{"compound": "gaseous ZnMe(NEtMe)", "system": "name: (ethylmethylamido)(methyl)zinc", "method": "binary-encounter-Bethe (BEB) theory on G0W0 levels//ωB97X-D3(BJ)", "remark": "not checked against measurements", "total electron-impact ionization cross section Q_ion(8 eV) [Å²]": 0.0491, "total electron-impact ionization cross section Q_ion(10 eV) [Å²]": 0.435, "total electron-impact ionization cross section Q_ion(12 eV) [Å²]": 1.04, "total electron-impact ionization cross section Q_ion(15 eV) [Å²]": 2.73, "total electron-impact ionization cross section Q_ion(20 eV) [Å²]": 6.40, "total electron-impact ionization cross section Q_ion(30 eV) [Å²]": 11.8}
{"compound": "gaseous VH(NHMe)3", "system": "name: hydridotris(methylamido)vanadium", "method": "binary-encounter-Bethe (BEB) theory on Hartree-Fock orbitals with an ωB97M-V threshold", "remark": "not checked against measurements; its ionization threshold is unsure", "total electron-impact ionization cross section Q_ion(8 eV) [Å²]": 0.0429, "total electron-impact ionization cross section Q_ion(10 eV) [Å²]": 0.246, "total electron-impact ionization cross section Q_ion(12 eV) [Å²]": 1.04, "total electron-impact ionization cross section Q_ion(15 eV) [Å²]": 2.76, "total electron-impact ionization cross section Q_ion(20 eV) [Å²]": 6.77, "total electron-impact ionization cross section Q_ion(30 eV) [Å²]": 12.8}
{"compound": "gaseous Sn(CF3)", "system": "name: (trifluoromethyl)tin", "method": "binary-encounter-Bethe (BEB) theory on G0W0 levels//ωB97X-D3(BJ)", "remark": "not checked against measurements", "total electron-impact ionization cross section Q_ion(8 eV) [Å²]": 0.0601, "total electron-impact ionization cross section Q_ion(10 eV) [Å²]": 0.499, "total electron-impact ionization cross section Q_ion(12 eV) [Å²]": 1.07, "total electron-impact ionization cross section Q_ion(15 eV) [Å²]": 1.82, "total electron-impact ionization cross section Q_ion(20 eV) [Å²]": 3.43, "total electron-impact ionization cross section Q_ion(30 eV) [Å²]": 6.06}
{"compound": "gaseous VEt3(OH)", "system": "name: triethyl(hydroxo)vanadium", "method": "binary-encounter-Bethe (BEB) theory on Hartree-Fock orbitals with an ωB97M-V threshold", "remark": "not checked against measurements", "total electron-impact ionization cross section Q_ion(8 eV) [Å²]": 0.0558, "total electron-impact ionization cross section Q_ion(10 eV) [Å²]": 0.227, "total electron-impact ionization cross section Q_ion(12 eV) [Å²]": 0.823, "total electron-impact ionization cross section Q_ion(15 eV) [Å²]": 2.49, "total electron-impact ionization cross section Q_ion(20 eV) [Å²]": 7.20, "total electron-impact ionization cross section Q_ion(30 eV) [Å²]": 14.3}
{"compound": "gaseous MoI", "system": "name: molybdenum monoiodide", "method": "binary-encounter-Bethe (BEB) theory on G0W0 levels//ωB97X-D3(BJ)", "remark": "not checked against measurements", "total electron-impact ionization cross section Q_ion(8 eV) [Å²]": 0.00601, "total electron-impact ionization cross section Q_ion(10 eV) [Å²]": 1.02, "total electron-impact ionization cross section Q_ion(12 eV) [Å²]": 3.02, "total electron-impact ionization cross section Q_ion(15 eV) [Å²]": 5.61, "total electron-impact ionization cross section Q_ion(20 eV) [Å²]": 8.56, "total electron-impact ionization cross section Q_ion(30 eV) [Å²]": 11.7}
{"compound": "gaseous Ru(allyl)(CO)", "system": "name: (allyl)(carbonyl)ruthenium", "method": "binary-encounter-Bethe (BEB) theory on G0W0 levels//ωB97X-D3(BJ)", "remark": "not checked against measurements", "total electron-impact ionization cross section Q_ion(8 eV) [Å²]": 0.0385, "total electron-impact ionization cross section Q_ion(10 eV) [Å²]": 1.04, "total electron-impact ionization cross section Q_ion(12 eV) [Å²]": 2.34, "total electron-impact ionization cross section Q_ion(15 eV) [Å²]": 4.43, "total electron-impact ionization cross section Q_ion(20 eV) [Å²]": 8.33, "total electron-impact ionization cross section Q_ion(30 eV) [Å²]": 13.7}
{"compound": "gaseous Ru(CO)3(OH2)", "system": "name: aquatricarbonylruthenium", "method": "binary-encounter-Bethe (BEB) theory on G0W0 levels//ωB97X-D3(BJ)", "remark": "not checked against measurements", "total electron-impact ionization cross section Q_ion(8 eV) [Å²]": 0.107, "total electron-impact ionization cross section Q_ion(10 eV) [Å²]": 1.04, "total electron-impact ionization cross section Q_ion(12 eV) [Å²]": 2.12, "total electron-impact ionization cross section Q_ion(15 eV) [Å²]": 3.54, "total electron-impact ionization cross section Q_ion(20 eV) [Å²]": 7.06, "total electron-impact ionization cross section Q_ion(30 eV) [Å²]": 12.5}
{"compound": "gaseous Ru(CO)(N2)", "system": "name: carbonyl(dinitrogen)ruthenium", "method": "binary-encounter-Bethe (BEB) theory on Hartree-Fock orbitals with an ωB97M-V threshold", "remark": "not checked against measurements", "total electron-impact ionization cross section Q_ion(8 eV) [Å²]": 0.0454}
{"compound": "gaseous Hf(NMe2)(OH)", "system": "name: (dimethylamido)(hydroxo)hafnium", "method": "binary-encounter-Bethe (BEB) theory on G0W0 levels//ωB97X-D3(BJ)", "remark": "not checked against measurements", "total electron-impact ionization cross section Q_ion(8 eV) [Å²]": 1.02, "total electron-impact ionization cross section Q_ion(10 eV) [Å²]": 2.25, "total electron-impact ionization cross section Q_ion(12 eV) [Å²]": 3.40, "total electron-impact ionization cross section Q_ion(15 eV) [Å²]": 5.35, "total electron-impact ionization cross section Q_ion(20 eV) [Å²]": 8.72, "total electron-impact ionization cross section Q_ion(30 eV) [Å²]": 13.1}
{"compound": "gaseous Zr(OMe)2", "system": "name: dimethoxozirconium", "method": "binary-encounter-Bethe (BEB) theory on G0W0 levels//ωB97X-D3(BJ)", "remark": "not checked against measurements; a ground state's spin is unsure; spin-contaminated", "total electron-impact ionization cross section Q_ion(8 eV) [Å²]": 1.15, "total electron-impact ionization cross section Q_ion(10 eV) [Å²]": 2.14, "total electron-impact ionization cross section Q_ion(12 eV) [Å²]": 3.21, "total electron-impact ionization cross section Q_ion(15 eV) [Å²]": 4.94, "total electron-impact ionization cross section Q_ion(20 eV) [Å²]": 8.07, "total electron-impact ionization cross section Q_ion(30 eV) [Å²]": 12.2}
{"compound": "gaseous GeMe2(NH2)", "system": "name: amidodimethylgermanium", "method": "binary-encounter-Bethe (BEB) theory on G0W0 levels//ωB97X-D3(BJ)", "remark": "not checked against measurements", "total electron-impact ionization cross section Q_ion(8 eV) [Å²]": 0.127, "total electron-impact ionization cross section Q_ion(10 eV) [Å²]": 0.475, "total electron-impact ionization cross section Q_ion(12 eV) [Å²]": 1.13, "total electron-impact ionization cross section Q_ion(15 eV) [Å²]": 2.59, "total electron-impact ionization cross section Q_ion(20 eV) [Å²]": 5.70, "total electron-impact ionization cross section Q_ion(30 eV) [Å²]": 9.89}
{"compound": "gaseous Cu(acac)(NMe3)", "system": "name: (acetylacetonato)(trimethylamine)copper", "method": "binary-encounter-Bethe (BEB) theory on Hartree-Fock orbitals with an ωB97M-V threshold", "remark": "not checked against measurements; its ionization threshold is unsure", "total electron-impact ionization cross section Q_ion(8 eV) [Å²]": 0.112, "total electron-impact ionization cross section Q_ion(10 eV) [Å²]": 0.654, "total electron-impact ionization cross section Q_ion(12 eV) [Å²]": 1.29, "total electron-impact ionization cross section Q_ion(15 eV) [Å²]": 2.86, "total electron-impact ionization cross section Q_ion(20 eV) [Å²]": 7.83, "total electron-impact ionization cross section Q_ion(30 eV) [Å²]": 16.2}